Simulation summary

r²SCAN gives Bi on the Hf site (Bi(Hf)) in HfSe (I41md, tetragonal) (substituted fraction x = 1/18) a lattice parameter a of 3.584 Å, a cell length c of 12.34 Å, an average distance from the dopant site to its 6 nearest neighbors of 2.901 Å and a relative change in volume per atom of 2.404 %.
GFN1-xTB (tight binding) predicts that InGa7AsP7 (Pmm2, orthorhombic) (close dopant pair) (remark: doubtful: the cells may differ in a second way, such as a distortion that only some of them made, so their differences needn't come from the stated change) has a pair association energy (negative favors association) of 0.039 eV.
PET-OMat-S (machine-learned potential) predicts that a neutral Ga antisite on the Zn site (Ga(Zn)) in LiZn2GaSe4 (I-42m, tetragonal) (40-atom host supercell, chemical potentials taken from the elemental phases) has a formation energy of 0.64 eV.
LDA gives NbVO5 (Pmn21, orthorhombic) (remark: doubtful: it includes the strain energy of another functional's geometry) a formation energy of -2.79 eV atom⁻¹.
N12 predicts that Ta on the Zn site (Ta(Zn)) in ZnTe (P6422, hexagonal) (substituted fraction x = 1/12) has a calculated gap between the highest occupied and lowest unoccupied levels of 0.000 eV.
HSE06 predicts that the (101) Hf4NiAl surface (P4/mcc, tetragonal) (8.1 Å slab) (remark: doubtful: it includes the strain energy of another functional's geometry) has a surface energy per unit area of 1.86 J/m².
GGA-PBEsol predicts that Zr2Ti2N3 (C2/m, monoclinic) has a bulk modulus B of 220 GPa.
GGA-PBEsol gives Bi substituting for Ge in Ni5CuGe2 (Pbam) (1 in 8) a density of states within about 0.4 eV of the Fermi energy of 0.549 states/eV per atom.
LDA predicts that a (001) thin film of Co2PtNi2 (thickness ≈ 8 Å, indexed as {110} in the underlying tetragonal cell) has a magnetic moment of 1.06 Bohr magnetons per atom.
HSE06 predicts that a neutral missing Te atom (v(Te)) in Ti6PtTe2 (P-62m, hexagonal) (27-atom host supercell, chemical potentials taken from the elemental phases) (remark: doubtful: it includes the strain energy of another functional's geometry) has a formation energy of 4.72 eV.
GGA-PBEsol gives FePtCu2 (P4mm, tetragonal) a V/N of 12.4 Å³/atom.
vdW-DF3-opt2 gives the (100) Ga4AlN3P2 surface (C2, monoclinic) (3.8 Å slab) (remark: doubtful: the gap is so narrow that the bands may be crossed or inverted) a calculated minimum direct band gap of 0.215 eV.
HLE17 gives RbAlPH (P63mc, hexagonal) an effective mass of electrons of 0.47 m₀.
PBEsol+D3 predicts that the (110) NaO surface (Cmce, orthorhombic) (10.7 Å slab) has an ionization potential (IP) of 2.83 eV.
AM05 gives the (100) surface of KAgF3 (Pnma) (9.2 Å film) a density of states within about 0.2 eV of the Fermi energy of 0.247 states/eV per atom.
r2SCAN+rVV10+SOC gives MgScCu2Ga2 (P-3m1) a density of states within about 0.4 eV of the Fermi energy of 0.400 states/eV per atom.
BEEF-vdW predicts that the (010) ordered Cd0.5Zn0.5O surface (Cmc21, orthorhombic) (6.3 Å slab) has a calculated bandgap of 0.42 eV.
HSEsol predicts that Zn substituting for Pt in Rh7Pt (Fm-3m) (1 in 4) has a density of states within about 0.4 eV of the Fermi energy of 0.885 states/eV per atom.
r²SCAN predicts that the (100) surface of CaY2Zn2 (P4/mbm) (12.3 Å film) has a mean distance to the closest neighbouring atom of 2.923 Å, a slab thickness d between the centres of the outermost atoms of 10.02 Å and a separation of the closest pair of atoms of 2.720 Å.
MGGAC gives Cu12AlSn3 (P-6m2, hexagonal) a density of states within about 0.4 eV of the Fermi energy of 0.288 states/eV per atom.
HSE03 gives the (100) ordered CdSe0.2Te0.8 surface (I-4m2, tetragonal) (6.8 Å slab) an electron affinity (EA) of 3.76 eV.
LDA gives the (010) surface of BiIn3S6 (P21/m) (5.8 Å film) (remark: doubtful: it includes the strain energy of another functional's geometry) a surface energy per unit area of 0.74 J/m².
SG4 predicts that a two-dimensional crystal of Bi2Sb2Ga2Te9 (C2/m, monoclinic) (1 ML) (remark: doubtful: it includes the strain energy of another functional's geometry) has a formation energy of -0.12 eV atom⁻¹.
r²SCAN predicts that Ti6VFe2Pt3N3 (C2/m) has a V/N of 13.0 Å³/atom.
GGA-PBEsol gives the (001) HoB12 surface (Fm-3m, cubic) (3.7 Å slab) a surface energy per unit area of 3.76 J/m².
rev-vdW-DF2 predicts that Ta on the W site (Ta(W)) in WCrCo2 (P4/mmm, tetragonal) (substituted fraction x = 1/8) (remark: doubtful: it includes the strain energy of another functional's geometry) has a substitution energy E_sub of -0.37 eV.
GGA-PBEsol gives CuGe2P3 (Cc, monoclinic) a bulk modulus B of 90 GPa. When CuGe2P3 (E1, F-43m) is measured, the bulk modulus is 86.7 GPa.
vdW-DF3-opt2 predicts that the (11-20) ZnAl4As4Se surface (R3m, rhombohedral) (4.0 Å slab) has an ionization potential (IP) of 5.79 eV.
GGA-PBEsol predicts that a neutral N vacancy in SrTaNO2 (I4cm) (40-atom cell) has a maximum atom-resolved spin moment of 0.027 μ_B.
MS-PBEl gives Zn substituting for Al in V2Ir3Al (P4/mmm) (1 in 4) (remark: doubtful: it includes the strain energy of another functional's geometry) a substitution energy E_sub of 1.44 eV.
r²SCAN predicts that the (010) MgBeCd2Te4 surface (Cm, monoclinic) (8.8 Å slab) has an ionization potential (IP) of 5.71 eV.
PBEsol+DMFT predicts that As on the Ge site (As(Ge)) in Mn2Ge (P63/mmc, hexagonal) (25% As-doped) has a largest paramagnetic-state d-shell local moment at long times of 2.659 μ_B and a largest instantaneous d-electron local moment of 3.021 μ_B.